Sc₂SbAsO₈ in P-1 | vdW-DF-C09 (remark: doubtful: it includes the strain energy of another functional's geometry) | energy of mixing from ScSbO4 and ScAsO4 in the P21/c structure: 8.331 meV/atom